Simulation summary

Calculations on AsTe (#164) with DFT-HSE06 yield a calculated band gap of 0.00 eV.
Calculations on AcSiBr (#166) with DFT-HSE06 yield a calculated band gap of 0.00 eV.
Calculations on NdOF (#62) with DFT-HSE06 (remark: 4f levels left out) yield a calculated band gap of 6.51 eV.
Calculations on TlCeH2Br8 (P-1) with r²SCAN+rVV10 yield a calculated band gap of 0.00 eV.
Calculations on ZnVO₃ (#63) with GW (G0W0@r²SCAN) yield a calculated band gap of 3.07 eV.
Calculations on BaMnAgAs₂ (#119) with DFT-HSE06 yield a calculated band gap of 0.00 eV.
With DFT-HSE06, we obtain for LaRhTeO6 (P-31c) a calculated band gap of 4.12 eV.
With DFT-HSE06, we obtain for TiRh₄Zn₂Sn (#123) a calculated band gap of 0.00 eV.
Calculations on LiTaIrAl (F-43m) with DFT-HSE06 yield a calculated band gap of 1.06 eV.
With DFT-HSE06, we obtain for bcc Pd a calculated band gap of 0.00 eV. In experiments on Pd (Fm-3m), the band gap is 0 eV (a metal, no gap).
With DFT-HSE06, we obtain for Fr₂PdSe₂ (#71) a calculated band gap of 1.76 eV.
With DFT-HSE06, we obtain for SrBi₂O₄ (#12) a calculated band gap of 3.73 eV.
Calculations on NiIrAsO₆ (#163) with r²SCAN+U yield a calculated band gap of 0.00 eV.
Calculations on Cs₈Ga₁₁ (#167) with DFT-r2SCAN yield a calculated band gap of 0.00 eV.
With DFT-HSE06, we obtain for Na₂Zn₃ScF₁₂ (#166) a calculated band gap of 0.00 eV.
With DFT-HSE06, we obtain for KTl(SH)₂ (#87) a calculated band gap of 2.74 eV.